DFT results

BaSr2Y4O9 (space group R3) was studied in GAM (remark: doubtful: it includes the strain energy of another functional's geometry), where its energy relative to the composition-weighted average of Sr3Y4O9 and Ba3Y4O9 in their R3 forms equals 1.817 meV per atom.